Crystal, System, Functional, Remark, "Binding energy of the Pt 4f7/2 photoemission line (zero at the Fermi level, calibrated using one measured line) [eV]", Pt 4f7/2 core-level shift with respect to the substrate line [eV]
adsorbate-free Pt(111), "surface Pt atom (bonded to 9 Pt, and to Si of the adsorbate; 0.1 Å above the adsorbate-free surface's top heavy atom) beside the adsorbed product of the step SiH4 → SiH3* + H*, surface coverage 0.94 nm⁻²", RPBE ΔSCF on r²SCAN+rVV10 geometries, "its lab check passed, but had no case like this; the program warned about the relaxation's electronic state; the product may have lower forms", 71.41, 0.35